r²SCAN0 run on K4IBrCl2F4 (space group Amm2, #38) finished: energy of mixing from K2BrClF2 and K2IClF2 in the I4mm structure = -3.478 meV/atom